Calculated properties

SrB2O3F2 (space group P31m) by PBE → D_calc 3.93 g/cm³, energy above the convex hull of competing phases 26 meV atom⁻¹, E_coh per atom 6.15 eV per atom
InSiSe3 (space group C2/m) by r2SCAN+rVV10 → D_calc 5.02 g/cm³, energy above the convex hull of competing phases -52 meV atom⁻¹, E_coh per atom 3.73 eV per atom
Cu2PtCl6 (space group C2/m) by r2SCAN+rVV10 → D_calc 4.54 g/cm³, energy above the convex hull of competing phases 21 meV atom⁻¹, E_coh per atom 3.18 eV per atom
Ca2MnPtSi (space group Cmcm) by r²SCAN → D_calc 5.51 g/cm³, energy above the convex hull of competing phases 47 meV atom⁻¹, E_coh per atom 4.25 eV per atom, N(EF) 0.20 per eV per atom